DFT results

At the r²SCAN ΔSCF on r²SCAN+rVV10 geometries level, a surface Hf atom (bonded to 6 O, and to F of the adsorbate; 3.3 Å below the adsorbate-free surface's top heavy atom) beside intact adsorbed SiMe3F on non-crystalline HfO2 carrying 6.7 OH per nm² of surface (surface concentration Γ = 0.84 nm⁻²) (remark: its lab check passed, but had no case like this; one small patch, and a learned potential made the glass; its calibration, in a metal, may not carry over; less sure for a transition metal in a compound) shows a Hf 4f7/2 binding energy (referenced to the vacuum level of the adsorbate-free surface, calibrated to one measured line) of 20.85 eV.